Formula  Functional  Remark  Common logarithm of the rate per second of passage over the barrier through the sheet, from where it lands, at 25 °C  Common logarithm of the rate per second of passage over the barrier through the sheet, from where it lands, at 400 °C
single Se atom on free-standing h-BN (monolayer), four-atom vacancy of one N and its three neighbours, 6 rim atoms → O  transition-state theory on HSE06-D3(BJ) on r2SCAN+rVV10 geometries  not checked against measurements; the atom probably desorbs more easily than it passes; rough, by a factor of ten or more; no tunnelling  -12.7  0.6